compound & space group & system & functional & remark & result \\
\hline
cubic In$_{2}$O$_{3}$ & - & Y$_{In}$ center, charge +1, spin 1/2, on the In site with 6 O at a mean 2.19 Å, about C2 symmetry, nucleus: In with 6 O at 2.12 to 2.26 Å, 2.26 Å from the atom with the most spin, mean of 2 alike & r2SCAN on HSE06 geometries & - & indium-115 quadrupole coupling constant eQV_zz/h 155 MHz; spin density integrated over the atom's Voronoi cell -0.004 electrons \\
InGaZnO4 & P2/m & Hf on In's site next to a vacancy of Zn, Ga and Zn ordered in rows, charge 0, spin 1/2, on the In site with 6 O at a mean 2.19 Å, about C1 symmetry, nucleus: In with 6 O at 2.11 to 2.24 Å, 4.75 Å from the atom with the most spin & DD-PBE0 on HSE06 geometries & this charge is never the stable one; the sign means little, as η is near 1 & indium-115 quadrupole coupling constant eQV_zz/h 176 MHz \\
monoclinic HfO2 & P21/c & In on Hf's site, charge +1, spin 1, about C1 symmetry, nucleus: In with 7 O at 2.08 to 2.50 Å, part of the defect, 2.21 Å from the atom with the most spin & r2SCAN on HSE06 geometries & a lower, rearranged state exists; the sign means little, as η is near 1 & indium-115 quadrupole coupling constant eQV_zz/h 121 MHz \\